DFT results

antipolar orthorhombic (Pbca) ZrO2 with Se on 6.25% of the anion sites, σ = 0, Zr32O60Se4 supercell; r2SCAN+rVV10 (remark: not checked against measurements); ΔE vs. Pca2_1 0.2 meV per formula unit
SiO2 on the {0001} faces of 4H-SiC, Si atom (bonded to 4 C at 1.91 to 2.01 Å; 2.8 Å from the defect's centre; 1.1 Å into the 4H-SiC from the interface at the C face (000-1) of 4H-SiC) at an O vacancy (charge 0; 0.7 Å into the amorphous SiO2 from the interface at the C face (000-1) of 4H-SiC) in a stack; r2SCAN ΔSCF on HSE06 geometries (remark: atoms' shifts narrowly missed their lab check; one small model of the interface; the frozen core made Si's shifts 12% too large in test molecules); E_B(Si 2p) − ⟨E_B⟩(Si 2p inside defect-free 4H-SiC) 0.69 eV
MoOF4(ads) on NH-precovered Mo(110) with a NH areal density of 10.7 × 10^14 cm⁻², 1.12 nm² of surface per periodic cell; rev-vdW-DF2; net Bader charge of the adsorbate -1.82 e; adsorption-induced work function change 1.56 eV; highest-frequency harmonic mode of the adsorbate 574 1/cm
amorphous In-Zn-O with In:Zn = 1:2, O atom (bonded to 2 In and 2 Zn at 1.97 to 2.27 Å), undefected host, quenched structure no. 3; HSE06 on r2SCAN geometries (remark: such values missed their lab check; a learned potential made the glass; the sign means little, as η is near 1); ¹⁷O quadrupole coupling C_Q (eQV_zz/h) 2.30 MHz
bixbyite In2O3 in Ia-3, Ag on In's site, on the In site with 6 O neighbours at a mean 2.18 Å, net spin 0 μB at charge +2 and 1 μB at charge +1; r2SCAN + one-dimensional multiphonon theory with HSE06 coupling (remark: the carrier changes its orbital on the way; from an extrapolated curve; other routes probably dominate; depends on where the coupling is taken; such values missed their lab check badly, and real capture can be far faster); electron trapping cross-section at room temperature, direct multiphonon mechanism, trap charge +2 before capture 8.7e-17 cm²
vapor-phase conversion of BBr3 and SiH2I2 into BBr2I and SiH2BrI by exchange of ligands; transition-state theory with Eckart tunneling on ωB97M-V//ωB97X-D3(BJ) (remark: not checked against measurements); decadic logarithm of the reaction rate constant in cm³ per molecule per second at 100 °C in the high-pressure limit -31.3; decadic logarithm of the reaction rate constant in cm³ per molecule per second at 200 °C in the high-pressure limit -27.9; decadic logarithm of the reaction rate constant in cm³ per molecule per second at 300 °C in the high-pressure limit -25.7; decadic logarithm of the reaction rate constant in cm³ per molecule per second at 400 °C in the high-pressure limit -24.1
wurtzite ZnO with Ca on 25% of the cation sites, (0001) film at -2% biaxial strain, one quasi-random Zn36Ca12O48 cell; DFT-LDA (remark: the same calculation in r2SCAN+rVV10 missed its lab check); ε_∞ perpendicular to c 4.30; high-frequency dielectric constant parallel to the c axis 4.39
InGaZnO4 (R3m) with Hf on 4% of the In sites (4.9×10²⁰ cm⁻³), crystal with Ga and Zn in separate layers, periodic array of neutral dopants, at the undoped r2SCAN lattice, site symmetry 3m, no spin-orbit coupling; TASK on r2SCAN geometries (remark: the same calculation in HSE06 missed its lab check; another form is close in energy, and other methods may prefer it); shift of the absorption onset to higher energy on filling the rigid bands of the undoped host with as many electrons 0.721 eV; m*_opt (undoped host, rigid bands, same electron concentration) 0.369 m₀; unscreened plasma energy of the undoped host in the rigid-band approximation at the same electron concentration 1.35 eV